{"compound": "Eu5 Pd2", "space_group": "C2/c", "system": "(001) face, 7.6 Å thick", "method": "r²SCAN", "calculated band gap [eV]": 0.00}